DFT results

Within r2SCAN+rVV10//rev-vdW-DF2, Zn(dmap) adsorbed on Cu(111) (dmap: 1-dimethylamino-2-propoxide) (remark: the same calculation in rev-vdW-DF2 missed its lab check) is found to have a formation energy (against Zn(s), CH4(g), H2O(g), NH3(g) and H2(g)) of 3.62 eV. the SiH2F/Rh(111) adsorption system was studied in rev-vdW-DF2 (remark: this method missed its lab check; some starts fell apart, so it may be short-lived), where its formation energy (against HF(g), SiH4(g) and H2(g)) equals -2.17 eV.